r2SCAN predicts that the Fe6Si2B(10-11) surface [P-62m] has a WF of 4.14 eV.